{"compound": "YAG (Y3Al5O12)", "space_group": "Ia-3d", "system": "Pd on Y's site", "method": "DD-RSH-CAM", "ZPL energy for electron capture by the 0 charge state [eV]": 5.09, "E_rel (e⁻ capture at q = 0) [eV]": 1.52, "⟨ħω⟩ (e⁻ capture, initial q = 0) [meV]": 73, "lower bound on the Huang–Rhys factor S for electron capture in charge state 0": 20.7, "configuration-coordinate crossing-point barrier for electron capture by the 0 charge state [eV]": 2.11, "luminescence band maximum for radiative capture of an electron by the defect with charge 0 [eV]": 3.58}